1. O-site N dopant in amorphous InGaZnO (In/Ga/Zn = 3/1/2), at an O position whose bonds measured 1.93 and 1.94 Å to Zn and 2.05 Å to In before the defect was introduced: HISS (remark: a learned potential made the glass; not checked against measurements, and a related check on crystals missed; a single hole may be bound too weakly; one site in one model) E_CBM - E(+/0) 1.51 eV, E_CBM - E(0/-) 0.38 eV, E(+/0) - E_VBM 1.58 eV, E(0/-) - E_VBM 2.72 eV
2. chlorine-on-oxygen substitutional defect in InGaZnO₄ (amorphous), O site, original bond lengths 1.91 Å (Zn) and 2.16, 2.16, 2.29 Å (In): r²SCAN (remark: a learned potential made the glass; not checked against measurements; one site in one model; in a larger cell the conduction band may take its electrons) E_CBM - E(+/-) -1.11 eV
3. single O₂ molecule in an interstitial position in amorphous Ga₂O₃, mean of void-adjacent sites: HISS (remark: a learned potential made the glass; not checked against measurements, and a related check on crystals missed) E_CBM - E(0/2-) 1.46 eV, E_CBM - E(0/-) 1.33 eV, E_CBM - E(-/2-) 1.58 eV
4. O-site N dopant in amorphous InGaZnO (In/Ga/Zn = 2/1/1), O site, original bond lengths 1.98 Å (Zn) and 2.07, 2.15, 2.28 Å (In): r²SCAN (remark: a learned potential made the glass; not checked against measurements, and a related check on crystals missed; a single hole may be bound too weakly; one site in one model) E_CBM - E(+/0) 0.16 eV, E_CBM - E(0/-) 0.65 eV, E(+/0) - E_VBM 1.02 eV, E(0/-) - E_VBM 0.53 eV